{"compound": "Fe3Co5", "space_group": "No. 25", "method": "PBE", "density of states N(E) averaged over approximately EF ± 0.2 eV [states/eV per atom]": 0.871, "near-EF spin polarization [%]": -64.52, "largest atomic spin magnetic moment [μ_B]": 2.750}